Simulation summary

Q: What does DFT (r2SCAN) give for the (110) surface plane of ordered IrGe₀.₅Si₀.₅P (Pm) (remark: may be polar)?
A: The surface energy is 1.46 J/m2.

Task: estimate the DFT (r2SCAN) result for VCoGe (Pnma).
Answer: root-mean-square Fermi speed ⟨v_F²⟩^(1/2) 1.14 10⁵ m/s